1. CuZn2AlS4 [I-42m, No. 121]: PBEsol mean electronic relative permittivity 6.517, long-wavelength refractive index (mean over directions) 2.553, birefringence (extraordinary less ordinary index) -0.007
2. Ti6Co4CuAg [I4/mmm, No. 139]: MACE-MPA-0 (machine-learned potential) energy of formation -0.3 eV/atom
3. ordered CdS0.8Se0.2 [Cm, No. 8], +3% axial strain in the [010] direction: PBEsol volume 26 Å³/atom
4. chalcopyrite BeSiN2, under biaxial strain of +1.5% in the (100) plane, other dimensions fixed: TASK calculated smallest direct gap 4.872 eV
5. ordered BaAs1.25P1.75 [P1, No. 1]: PBEsol (remark: doubtful) static permittivity 19
6. ZnNi2Cu3 [P6/mmm, No. 191], fixed MgNi2Cu3 cell: r²SCAN mean distance to the nearest neighbour 2.449 Å, mean distance from the Zn site to its 6 nearest neighbours 2.734 Å
7. Ca2CuNi2 [Immm, No. 71]: r2SCAN+rVV10 energy of formation -0.1 eV/atom
8. Nb5Ga [Cmmm, No. 65]: PBEsol lowest optical phonon at the zone centre (negative if imaginary) 95.45 cm⁻¹
9. Al2NP [R3m, No. 160], pressure: 5 GPa: LDA volume 14 Å³/atom
10. Ga4BP4Sb [R3m, No. 160], pressure: 3 GPa: HSE12s volume 19 Å³/atom
11. YTlSSe [P-6m2, No. 187], -3.6% axial strain in the [0001] direction: LDA (remark: without LO-TO splitting) top optical phonon 282 cm-1
12. ordered CaS0.5Se0.5 [R3m, No. 160], fixed Sr2SSe cell: DD-PBE0 calculated smallest direct gap 3.602 eV
13. ordered Mo0.375W0.625 [Pmm2, No. 25]: r2SCAN+SOC density of states within about 0.2 eV of the Fermi level 0.376 states/eV per atom
14. TaS2 [R-3m, No. 166]: r2SCAN+rVV10 lattice constant a 3.365 Å, lattice constant c 18.22 Å, density 6.834 g/cm³, mean distance to the nearest neighbour 2.467 Å, mean distance from Ta to its 6 nearest neighbours 2.467 Å; vs lab value: TaS2 (β, hexagonal): density 7.05 g/cm³
15. La2InCuSi2 [P-6m2, No. 187]: HSE06 lowest optical phonon at the zone centre (negative if imaginary) -108.1 cm⁻¹
16. AgSb3S6 [C2/m, No. 12]: PET-OMAD-S (machine-learned potential) shear modulus (Hill average) 13.70 GPa, Young's modulus (Hill average) 36.15 GPa, Poisson's ratio (Hill average) 0.319, longitudinal speed of sound in a polycrystal 3.229 km/s, transverse speed of sound in a polycrystal 1.664 km/s, elastic Debye temperature 197.0 K
17. CdY2Ag [P4/mmm, No. 123]: r²SCAN density 6.624 g/cm³, mean distance to the nearest neighbour 3.164 Å, lattice constant a 3.664 Å, lattice constant c 7.434 Å, mean distance from the Cd site to its 14 nearest neighbours 3.429 Å
18. SrLi2SiSSe3 [Cm]: PBEsol lowest optical phonon at the zone centre (negative if imaginary) 77.10 cm⁻¹
19. TaO [R-3m, No. 166], pressure: 4 GPa: SCAN density of states within about 0.2 eV of the Fermi level 0.392 states/eV per atom, mean Fermi velocity 8.350 10⁵ m/s
20. Sr2Sc2Si2PN5 [P1, No. 1]: r2SCAN+SOC energy of formation -1.4 eV/atom
21. LuAt3 [Cmcm, No. 63]: HSE06+D3(BJ) calculated band gap 2.7 eV
22. SrMn2As2 [P-3m1]: PBEsol+DMFT (remark: not the ground state) largest lasting moment of a d shell in the paramagnet 3.065 μB, largest instantaneous moment of a d shell 3.336 μB
23. CdZn2Te3 [P31m, No. 157]: r2SCAN+D3(BJ) calculated smallest direct gap 1.505 eV
24. BiTeS2 [C2, No. 5]: rVV10 mean distance from the Bi site to its 3 nearest neighbours 2.808 Å